Computed values

amorphous In-Ga-Zn oxide (In:Ga:Zn = 2:1:1), Ga atom (bonded to 5 O; 2.73 Å from the defect) at interstitial H (charge +1; as a hydroxyl; nearest metals Zn at 2.5 Å, Ga at 2.5 Å, In at 2.6 Å, Ga at 2.7 Å and In at 2.8 Å) / r2SCAN (remark: not checked against measurements; a learned potential made the glass; without the cell's charged background, about 0.2 eV higher per unit of positive charge; with the core hole its sign may differ) / initial-state Ga 1s binding-energy shift (relative to its element's mean in the defect-free film) 0.13 eV / initial-state Ga 1s binding-energy shift (relative to the same atom without the defect) -0.04 eV
Si22C22O33H66 model of organosilicate glass (SiCOH) with a methyl-to-silicon ratio of 1, one CO molecule / transition-state theory on r2SCAN+rVV10 (remark: not checked against measurements; the glass is a bond-switching model; may be too low, as a cell with no path isn't counted; uncertain by an order of magnitude or more; a real film may be far more permeable; in some cells a lower path may be missing, or the top is approximate, as no saddle converged, or what the saddle joins is unconfirmed) / log10 of the permeability in mol/(m s Pa) (dilute gas, 25 °C, median over 4 cells) -18.0 / log10 of the permeability in mol/(m s Pa) (dilute gas, 200 °C, median over 4 cells) -16.8 / log10 of the permeability in mol/(m s Pa) (dilute gas, 400 °C, median over 4 cells) -16.1